DFT results

[PBEsol] HfTiN₂ in R-3m, No. 166: near-Fermi-level density of states (DOS, window half-width ≈ 0.2 eV) = 0.386 states/eV per atom, Fermi velocity averaged over the Fermi surface = 6.709 10⁵ m/s
[PBEsol+SOC] Ta₂CrS₆ in C2/m, No. 12, 2D form, 1 monolayer: near-Fermi-level density of states (DOS, window half-width ≈ 0.2 eV) = 0.318 states/eV per atom, maximum spin magnetic moment on a single atom = 2.454 Bohr magnetons, largest orbital moment magnitude on any atom = 0.016 Bohr magnetons
[PBEsol] (100)-oriented YNbSi surface in P4/nmm, No. 129, film thickness 11.9 Å: near-Fermi-level density of states (DOS, window half-width ≈ 0.2 eV) = 1.047 states/eV per atom
[HISS+SOC] Ca, slab model of the (0001) surface, ≈13 Å thick, Ca → Sr substitution at the outermost Ca sites: near-Fermi-level density of states (DOS, window half-width ≈ 0.2 eV) = 0.865 states/eV per atom
[rev-vdW-DF2] (100)-oriented CaCuPtGe₂ surface in I-4m2, No. 119, film thickness 4.2 Å: near-Fermi-level density of states (DOS, window half-width ≈ 0.2 eV) = 0.461 states/eV per atom
[SG4] (100)-oriented Au₄Ag₅In surface in C2/m, No. 12, film thickness 14.5 Å: near-Fermi-level density of states (DOS, window half-width ≈ 0.2 eV) = 0.292 states/eV per atom
[HSE06] TiMoSeTe3 in C2/m, sheet, 2 layers: near-Fermi-level density of states (DOS, window half-width ≈ 0.2 eV) = 0.343 states/eV per atom
[WC] (0001)-oriented ZrZn₃ surface in P6₃/mmc, No. 194, film thickness 8.6 Å: near-Fermi-level density of states (DOS, window half-width ≈ 0.2 eV) = 0.550 states/eV per atom
[rVV10] TaW₂S₆ in Cm, No. 8, 2D form, 1 monolayer: near-Fermi-level density of states (DOS, window half-width ≈ 0.2 eV) = 0.331 states/eV per atom
[r2SCAN+SOC] PdPb2, (100) film, about 14 Å thick (remark: doubtful): near-Fermi-level density of states (DOS, window half-width ≈ 0.2 eV) = 0.523 states/eV per atom
[r2SCAN] PtSbTe in P213, (001) surface, 9.8 Å film: near-Fermi-level density of states (DOS, window half-width ≈ 0.2 eV) = 0.382 states/eV per atom
[LDA] (0001)-oriented Ta₂MoCo₉ surface in P-3m1, No. 164, film thickness 18.6 Å: near-Fermi-level density of states (DOS, window half-width ≈ 0.2 eV) = 1.234 states/eV per atom
[PBEsol] Au5Ag2 in C2/c, (001) surface, 11.2 Å film: near-Fermi-level density of states (DOS, window half-width ≈ 0.2 eV) = 0.286 states/eV per atom
[PBEsol] (110)-oriented α-FeSi₂ surface, film thickness 5.7 Å: near-Fermi-level density of states (DOS, window half-width ≈ 0.2 eV) = 0.857 states/eV per atom
[r2SCAN] (010)-oriented SrMgAgAl₂ surface in Imm2, No. 44, film thickness 9.0 Å (remark: doubtful): near-Fermi-level density of states (DOS, window half-width ≈ 0.2 eV) = 0.594 states/eV per atom
[rVV10] Pd₅SnTe₂ in I4/mmm, No. 139, 2D form, 2-layer: near-Fermi-level density of states (DOS, window half-width ≈ 0.2 eV) = 0.442 states/eV per atom